Calculated properties

| compound | symmetry | method | remark | formation energy [eV per atom] |
|---|---|---|---|---|
| H2TaBiS6 | R3 | SevenNet-l3i5 (machine-learned potential) | doubtful: it includes the strain energy of another functional's geometry | 0.0 |